Calculated properties

Lu3Cu3Ga8 (Immm), r2SCAN structure, axes a < b < c / PBEsol + Boltzmann transport with a constant relaxation time (remark: the same calculation in r2SCAN missed its lab check on Hall coefficients for a constant mean free path; the mean Hall coefficient's sign depends on the scattering that is assumed) / ordinary RH at 295 K (H ∥ a, low-field limit, negative if electron-like): -0.664 ×10⁻¹⁰ m³/C / weak-field ordinary Hall coefficient at 295 K with the magnetic field along the b axis: -3.53 ×10⁻¹⁰ m³/C / normal Hall coefficient at 295 K in a weak magnetic field parallel to c (negative for n-type conduction): 7.76 ×10⁻¹⁰ m³/C / ordinary Hall effect (OHE) coefficient averaged over orientations at 295 K (weak field, negative for electrons): 1.19 ×10⁻¹⁰ m³/C
free pair of neutral technetium and iodine atoms, lowest electronic state found, relative to the separate atoms / scalar-relativistic Hartree-Fock (remark: not checked against measurements) / pair interaction energy at an interatomic distance of 1.4 Å: 57.37 eV / pair interaction energy at an interatomic distance of 1.5 Å: 38.46 eV / pair interaction energy at an interatomic distance of 1.6 Å: 25.43 eV / pair interaction energy at an interatomic distance of 1.8 Å: 10.68 eV / pair interaction energy at an interatomic distance of 2 Å: 3.824 eV / pair interaction energy at an interatomic distance of 2.2 Å: 0.223 eV
InGaZnO4 in the amorphous phase, O atom (bonded to 2 In, 1 Ga and 1 Zn; 3.34 Å from the defect) at interstitial H (charge -1; as a hydroxyl; nearest metals Zn at 2.3 Å, Ga at 2.4 Å, Zn at 2.6 Å, Ga at 2.7 Å and Zn at 2.7 Å) / r²SCAN (remark: such values missed their lab check; a learned potential made the glass; the structure isn't a minimum in HSE06; it may ionize in a larger cell; metals trap two of the electrons, and in HSE06 such forms are almost never as stable as charge +1; includes a lasting rearrangement of the glass) / ¹⁷O C_Q: 3.74 MHz / EFG tensor asymmetry: 0.80
W-site Si in amorphous WN, mean over sites / r²SCAN (remark: not checked against measurements; a learned potential made the glass; some hops don't start from their lowest state; sites were chosen for an easy hop of the host's atom) / migration barrier into a neighboring W vacancy: 0.52 eV
amorphous SiO2 film surface with an areal OH density of 4.1/nm², reaction O-H* + MoCp2H2 → O-MoH(C5H5)2* + H2 (MoCp2H2 = bis(cyclopentadienyl)dihydridomolybdenum), 1.45 nm² cell / r2SCAN+rVV10 (remark: not checked against measurements; one patch of a glass that a learned potential made; the reference surface relaxed to a lower form; the slab has a lower form; the surface rearranged as it relaxed) / ΔE, separated reactants → adsorbed products: -0.94 eV / net reaction energy with reactants and products at infinite separation: -0.87 eV / reaction energy for desorption of the gaseous product: 0.06 eV
elementary step *AlI → *Al + *I on Mo(321) / harmonic transition-state theory on RPBE//rev-vdW-DF2 / log10(kf/s⁻¹) at 200 °C: 11.4 / log10(kf/s⁻¹) at 300 °C: 11.5 / log10(kf/s⁻¹) at 400 °C: 11.6 / log10 kb (s⁻¹ per site, unit coverages) at 300 °C: 9.0 / log10 of the probability of reaction per surface impingement from the gas at 300 °C: 0.0
free pair of neutral titanium and gallium atoms, lowest electronic state found / scalar-relativistic r2SCAN / highest occupied molecular orbital (HOMO) energy at r = 1.2 Å: -3.72 eV / highest occupied molecular orbital (HOMO) energy at r = 1.3 Å: -3.46 eV / highest occupied molecular orbital (HOMO) energy at r = 1.4 Å: -3.15 eV / highest occupied molecular orbital (HOMO) energy at r = 1.5 Å: -2.95 eV / highest occupied molecular orbital (HOMO) energy at r = 1.6 Å: -3.89 eV / highest occupied molecular orbital (HOMO) energy at r = 1.8 Å: -4.04 eV
intermediate in the aqueous cleavage of the Ga-As bond of Ga(OH)2(H2O)-AsH2 (a cluster model of GaAs) by acid hydrolysis with H3O⁺, 2 further explicit waters, etchant at 1 mol/L, hydrolysis; at this point: with the bond whole and no new group other than water on the metal / ωB97M-V/SMD//B3LYP-D4 / Wiberg bond index (WBI) for the Ga-As bond to the departing group: 0.71 / partial charge on the central Ga from IAO population analysis: 1.21 e / leaving As atom charge (IAO): 0.42 e
single W-for-S substitution in a freestanding 2H-WS2 monolayer strained in plane to εxx = εyy = +4% / HSE06 (remark: such sites, shapes and spins missed their lab check) / net spin polarization N_↑ − N_↓ in the +1 charge state: 1 μ_B / net spin polarization N_↑ − N_↓ in the 0 charge state: 0.0 μ_B / net spin polarization N_↑ − N_↓ in the -1 charge state: 1 μ_B
TaSi2 (P6222), randomly placed Ta atoms on Si sites, 3.2 per 100 lattice sites, or 5% of the Si sites / PBEsol / D_calc: 9.58 g/cm³ / volumetric strain with respect to the ideal crystal with an equal number of sites (error bar of at least 0.5 percentage points): 1.5 %
wurtzite AlN with 8.33% B on the cation sublattice, (0001) film at 0% biaxial strain, one quasi-random Al44B4N48 cell / r2SCAN+rVV10 / volume/cation: 19.91 Å^3 / c/a: 1.603 / average internal parameter u: 0.3816 / average biaxial film stress σf (compressive negative): -0.1 GPa
RuO* → Ru* + O* on Ru(10-15) / harmonic transition-state theory on rev-vdW-DF2 (remark: this method missed its lab check on barriers) / log10(kf/s⁻¹) at 200 °C: 4.5 / log10(kf/s⁻¹) at 300 °C: 6.0 / log10(kf/s⁻¹) at 400 °C: 7.0 / log10 kb (s⁻¹ per site, unit coverages) at 300 °C: 5.5
amorphous indium gallium zinc oxide with an atomic ratio of In:Ga:Zn = 4:1:1, O atom (neighbours In at 2.06 Å (which has 5 O), In at 2.07 Å (6 O), In at 2.13 Å (6 O)), defect-free, quenched sample 1, 1 eV broadening, energy scale calibrated to ZnO's measured peak / LAK with a full core hole on r2SCAN geometries (remark: not checked against measurements; a learned potential made the glass) / O K-edge absorption cross section at the 1st of 3 peaks: 0.98 Mb / O K-edge XAS intensity at the top of peak 2 of 3 (as a cross section): 0.65 Mb / O K-edge NEXAFS cross section at the 3rd of 3 maxima: 0.61 Mb
amorphous organosilica (SiCOH) with a quarter of its siloxane linkages replaced by Si-CH2-Si (represented by Si32C16O48H32), one Ne atom, at one cell's bottleneck, in a ring of 8 Si, 2 C and 6 O atoms, centred 1.51 Å from the nearest atom of the undisturbed glass, closest contact Ne to H 2.34 Å / PBE0-D3(BJ) on r2SCAN+rVV10 geometries (remark: not checked against measurements; the glass is a bond-switching model) / gas permeation barrier, taken as the maximum insertion energy along the easiest path through the glass with respect to the free gas: 0.28 eV / percolation barrier for diffusion through the glass, measured from the deepest site: 0.35 eV
zinc-blende carborundum, Zr at the C position, neutral, Zr relaxed off the site, like an interstitial beside a vacancy, 1e20 defects/cm³ / PBEsol (partly with r2SCAN force constants) + T-matrix and Boltzmann transport (remark: the same calculation in r2SCAN missed its lab check; may not be converged in the phonon mesh; from a small supercell, whose images affect the defect strongly) / phononic thermal conductivity kph at 200 K: 165 W/(m·K) / phononic thermal conductivity kph at 400 K: 109 W/(m·K) / phononic thermal conductivity kph at 600 K: 84.4 W/(m·K)
isolated slab with 5 metal-atom layers built from bulk P21/c HfO2 in the (111) orientation, with 3 H2O taken up on each face per 49 Å² cell / r2SCAN on r2SCAN+rVV10 geometries (remark: not checked against measurements; sensitive to the arrangement of H) / size of the vacuum-level shift from one face to the other: 0.00 eV